First-principles data

According to ωB97M-V/SMD//B3LYP-D4, the first transition state in the aqueous cleavage of the B-F bond of [B(OH)3-F]⁻ by water (3 further explicit waters, in pure water, dissociative path; at this point: B-F breaks) has a B(central)–F(leaving) Wiberg index of 0.27, an IAO net charge q(B) of the central atom of 0.93 e and an IAO partial charge of the leaving fluorine atom of -0.63 e.

According to ωB97M-V/SMD//B3LYP-D4, the intermediate in the aqueous cleavage of the B-F bond of [B(OH)F2-F]⁻ by acid hydrolysis with H3O⁺ (3 further explicit waters, etchant at 1 mol/L, dissociative path; at this point: with the bond broken and nothing in its place) has a B(central)–F(leaving) Wiberg index of 0.09, an IAO net charge q(B) of the central atom of 1.12 e and an IAO partial charge of the leaving fluorine atom of -0.56 e.

According to ωB97M-V/SMD//B3LYP-D4, the first transition state in the aqueous cleavage of the B-F bond of [B(OH)2F-F]⁻ by water (3 further explicit waters, in pure water, dissociative path; at this point: B-F breaks) has a B(central)–F(leaving) Wiberg index of 0.18, an IAO net charge q(B) of the central atom of 1.00 e and an IAO partial charge of the leaving fluorine atom of -0.66 e.